formula & system & functional & remark & result \\
\hline
SiO$_2$(101) surface in the α-cristobalite phase with a silanol number of 4.9 OH/nm² (single silanols) & etch step (*O)3SiH + HF(g) + H2O(g) → (*O)2SiHF + *OH + H2O(g) (HF breaking the Si-O back bond, with H2O as the proton's relay), A$_{cell}$ = 1.63 nm² & HSE06-D3(BJ)//r2SCAN+rVV10 & r2SCAN+rVV10 missed its lab check on barriers & activation barrier (from the adsorbed state) 1.25 eV; transition-state energy (relative to the separated reactants) -0.04 eV; reverse barrier (from the adsorbed products) 0.37 eV \\
Si(111), with one H on each top Si atom & etch step (*Si)3SiH + HF(g) → (*Si)3SiF + H2(g) (HF replacing H), 1.15 nm² cell & rev-vdW-DF2//r2SCAN+rVV10 & r2SCAN+rVV10 missed its lab check on barriers & activation barrier (from the adsorbed state) 1.26 eV; transition-state energy (relative to the separated reactants) 1.13 eV; reverse barrier (from the adsorbed products) 2.17 eV \\
fully strained Si$_{0.5}$Ge$_{0.5}$(001)-(2×1) on the Si lattice, H-covered, in-plane strain −2.0% & reaction Ge2H6(g) + H* → GeH3* + GeH4(g) (exchange with a surface group; the molecule's Ge atom gives one of its own H atoms to the leaving group, and takes the surface's) at a surface Si atom, in-plane supercell area 2.36 nm² & HSE06-D3(BJ)//r2SCAN+rVV10 & not checked against measurements; a lower path may exist; one random arrangement of the alloy & activation barrier (from the adsorbed state) 1.88 eV; transition-state energy (relative to the separated reactants) 1.32 eV; reverse barrier (from the adsorbed products) 1.83 eV; overall barrier (largest rise from any state to a later one, desorption included) 1.88 eV \\
AlN(0001), with NH2 on three in four of the top Al atoms and NH3 on the rest & reaction N-H* + Hf(MeCp)2Me2 → N-Hf(MeCp)Me2* + MeCpH (Hf(MeCp)2Me2 = dimethylbis(methylcyclopentadienyl)hafnium), 1.00 nm² cell & optB88-vdW//r2SCAN+rVV10 & r2SCAN+rVV10 missed its lab check on barriers; a higher saddle may lie on the way; a lower path may exist; crowded by its periodic images; the polar slab has an unscreened field & activation barrier (from the adsorbed state) 2.52 eV; transition-state energy (relative to the separated reactants) 1.58 eV \\